Calculated properties

Phosphorus replacing arsenic in CuPdSrAsSb (space group Cmme) (1 out of 6) was studied in DFT-PBEsol, where its DOS near E_F (about ±0.4 eV) equals 0.437 states/eV per atom.